First-principles data

At the r2SCAN+rVV10 level, Sn2SCl2 (No. 11) shows an E(VB) − E(VB−1) of 0.63 eV.
According to r2SCAN meta-GGA, Ca3OSe2 (No. 15) has an E(VB) − E(VB−1) of 0.00 eV.
According to r2SCAN+rVV10, C17H13N3O2S (No. 2) has an E(VB) − E(VB−1) of 0.00 eV.
At the r2SCAN+rVV10 level, Ag2HgBr3Cl (No. 8) shows an E(VB) − E(VB−1) of 0.06 eV.